DFT results

formula	system	theory	remark	Bader charge of the reacting Mo atom at the transition state [e]	Bader charge of the reacting W atom at the transition state [e]	Bader charge of the reacting Cl atom at the transition state [e]
bare molybdenum(110)	reaction WCl5 → WCl4* + Cl*, 1.12 nm² of surface per supercell	r2SCAN+rVV10	a structure isn't fully relaxed	0.17	1.24	-0.62